Simulation summary

| Formula | System | Theory | Remark | min. O-O bond distance [Å] | d$_{max}$(O–O) [Å] | Height above the topmost non-hydrogen atom of the adsorbate-free surface [Å] |
|---|---|---|---|---|---|---|
| silanol-terminated SiO$_2$ (α-cristobalite, (101) face) with 4.9 single ≡Si–OH sites per nm² | O atom (in CH3AlClO3; bonded to 2 O) of the adsorbed product of the step O-AlMeCl* + O3 → O-AlCl(CH2-OOOH)* (earlier: AlMe2Cl monomer binds at O-H and loses Me as CH4), coverage 0.61 × 10¹⁴ cm⁻² | r2SCAN+rVV10 | the product may have lower forms | 1.41 | 1.47 | 2.4 |